formula; space group; functional; result
calcium pyroantimonate; Fd-3m, cubic; r2SCAN+rVV10; "theoretical density 5.27 g/cc; signed distance to the hull of all other phases (positive above) 25 meV per atom; E_coh 5.12 eV per atom"
DyBi; Fm-3m; r²SCAN; "theoretical density 9.87 g/cc; signed distance to the hull of all other phases (positive above) -278 meV per atom; density of states at the Fermi energy 0.11 per eV per atom"